Formula  Symmetry  Functional  N(E) within ~0.2 eV of EF [states/eV per atom]  Spin polarization near the Fermi level [%]  Maximum atom-resolved spin moment [μB]
CrFe4Pt  F-43m  HSEsol  0.220  18.54  3.735